{"compound": "Ta2Nb", "system": "(10-10)-oriented film, slab thickness ca. 12 Å, Miller indices {211} referred to the underlying cubic lattice", "method": "GGA-PBEsol", "work function φ [eV]": 3.98}
{"compound": "tetragonal LaPtAlSi2", "space_group": "I4mm", "system": "(100) surface plane, 8.7 Å slab", "method": "r²SCAN", "work function φ [eV]": 4.05}
{"compound": "tetragonal TaRuCo2", "space_group": "I4/mmm", "system": "(100) surface plane, 5.5 Å slab", "method": "v2-sregTM", "work function φ [eV]": 4.66}
{"compound": "hexagonal LuCuIn", "space_group": "P-62m", "system": "(10-10) surface plane, 12.6 Å slab", "method": "BEEF-vdW", "work function φ [eV]": 3.68}
{"compound": "orthorhombic MgNiSi", "space_group": "Pnma", "system": "(110) surface plane, 10.1 Å slab", "method": "r²SCAN", "work function φ [eV]": 4.25}
{"compound": "cubic ScAgZn2", "space_group": "F-43m", "system": "(110) surface plane, 11.3 Å slab", "method": "HSE03", "work function φ [eV]": 3.99}
{"compound": "La3AuZn2", "space_group": "P4/mmm", "system": "(110) surface, 10.5 Å film", "method": "HISS", "work function φ [eV]": 2.97}
{"compound": "tetragonal CaZn2GaAl", "space_group": "I-4m2", "system": "(100) surface plane, 8.1 Å slab", "method": "GGA-PBEsol", "remark": "doubtful", "work function φ [eV]": 3.91}
{"compound": "tetragonal Fe5Co4", "space_group": "I4/mmm", "system": "(110) surface plane, 5.9 Å slab", "method": "GGA-PBEsol", "work function φ [eV]": 4.97}
{"compound": "cubic PtSbTe", "space_group": "P2_13", "system": "(001) surface plane, 6.5 Å slab", "method": "HSE", "work function φ [eV]": 4.67}
{"compound": "Mg2Pt4Pd2B", "space_group": "I4/mmm", "system": "(101) surface, 18.6 Å film", "method": "r2SCAN+rVV10", "work function φ [eV]": 5.02}
{"compound": "monoclinic Rh3Ni2CuAl6", "space_group": "C2/m", "system": "(001) surface plane, 12.4 Å slab", "method": "HSE", "work function φ [eV]": 4.87}
{"compound": "monoclinic Rb3As2", "space_group": "C2/c", "system": "(110) surface plane, 12.6 Å slab", "method": "HSE", "work function φ [eV]": 1.86}
{"compound": "NiSnBi", "system": "(11-20)-oriented film, approximately 8 Å thick, indexed in the unit cell of the ordered structure", "method": "optPBE-vdW", "work function φ [eV]": 4.49}
{"compound": "Lu2BiO2", "system": "(101) film, about 7 Å thick (on the ordered crystal's own axes), with Sc for the outermost Lu", "method": "r²SCAN", "remark": "doubtful", "work function φ [eV]": 3.09}
{"compound": "Zr2MoGe2", "space_group": "P4/mbm", "system": "(100) surface, 10.2 Å film", "method": "GGA-PBEsol", "work function φ [eV]": 4.01}
{"compound": "monoclinic Pt4CuGa", "space_group": "C2/m", "system": "(100) surface plane, 11.0 Å slab", "method": "r²SCAN", "work function φ [eV]": 5.58}
{"compound": "VRh3", "space_group": "P63/mmc", "system": "(0001) surface, 6.4 Å film", "method": "r²SCAN", "work function φ [eV]": 5.01}
{"compound": "Pd2AgZn6", "space_group": "P-62m", "system": "(10-10) surface, 12.8 Å film", "method": "GGA-PBEsol", "work function φ [eV]": 4.68}
{"compound": "orthorhombic Nb2W2Mo", "space_group": "Fmm2", "system": "(010) surface plane, 9.0 Å slab", "method": "HSE", "work function φ [eV]": 4.70}
{"compound": "orthorhombic SrPd5Bi2", "space_group": "Immm", "system": "(001) surface plane, 5.7 Å slab", "method": "HSE", "work function φ [eV]": 4.29}
{"compound": "rhombohedral SrAu6Si", "space_group": "R-3m", "system": "(10-10) surface plane, 9.7 Å slab", "method": "vdW-DF", "work function φ [eV]": 4.14}
{"compound": "tetragonal Ti2PdZn", "space_group": "I4/mmm", "system": "(100) surface plane, 3.8 Å slab", "method": "GGA-PBEsol", "work function φ [eV]": 3.92}
{"compound": "orthorhombic Y6Au5Sn", "space_group": "Cmmm", "system": "(010) surface plane, 7.6 Å slab", "method": "HSE", "work function φ [eV]": 3.33}